formula & system & functional & remark & result \\
\hline
OH-terminated SiO2(101) (α-cristobalite, single silanols, 4.9 OH nm⁻²) & etch step (*O)3Si(CH3) + HCl(g) → (*O)3SiCl + CH4(g) (HCl replacing CH3), 1.63 nm² surface cell & transition-state theory on HSE06-D3(BJ)//r2SCAN+rVV10 with a CCSD(T) cluster correction & r2SCAN+rVV10 missed its lab check on barriers & log₁₀[r(1 Torr, 25 °C)/s⁻¹] for reaction from the gas phase (r per free site) -30.0; log₁₀[r(1 Torr, 250 °C)/s⁻¹] for reaction from the gas phase (r per free site) -15.9; log₁₀[r(1 Torr, 600 °C)/s⁻¹] for reaction from the gas phase (r per free site) -8.3; log10 of the rate constant in s⁻¹ for passage from the adsorbed state through the TS at 25 °C -26.2; log10 of the rate constant in s⁻¹ for passage from the adsorbed state through the TS at 250 °C -9.6; log10 of the rate constant in s⁻¹ for passage from the adsorbed state through the TS at 600 °C -0.7 \\
stepped Si(001)-(2×1) with rebonded SB steps, H-terminated except at the reaction site & reaction GeCl4(g) → GeCl3* + Cl* (dissociative adsorption) at two neighbouring rebonded atoms at a step's foot (bare Si and bare Si), 4.73 nm² surface cell & transition-state theory on rev-vdW-DF2//r2SCAN+rVV10 & r2SCAN+rVV10 missed its lab check on barriers; a lower path may exist & log10 of the gas-surface reaction rate in s⁻¹ per free site at a reactant gas pressure of 1 Torr and 400 °C 4.1; log10 of the gas-surface reaction rate in s⁻¹ per free site at a reactant gas pressure of 1 Torr and 600 °C 3.6; log10 of the gas-surface reaction rate in s⁻¹ per free site at a reactant gas pressure of 1 Torr and 800 °C 3.4; log10 of the gas-surface reaction rate in s⁻¹ per free site at a reactant gas pressure of 1 Torr and 1000 °C 3.2 \\
Si(001)-(2×1)-Cl surface & reaction GeH4(g) + Cl* → GeH3* + HCl(g) (exchange with a surface group; the two bonds swap partners) at a surface Ge atom next to Si, 2.36 nm² surface cell & transition-state theory on ωB97M-V//r2SCAN+rVV10 & not checked against measurements & log10 of the gas-surface reaction rate in s⁻¹ per free site at a reactant gas pressure of 1 Torr and 400 °C -8.0; log10 of the gas-surface reaction rate in s⁻¹ per free site at a reactant gas pressure of 1 Torr and 600 °C -5.4; log10 of the gas-surface reaction rate in s⁻¹ per free site at a reactant gas pressure of 1 Torr and 800 °C -3.8; log10 of the gas-surface reaction rate in s⁻¹ per free site at a reactant gas pressure of 1 Torr and 1000 °C -2.6 \\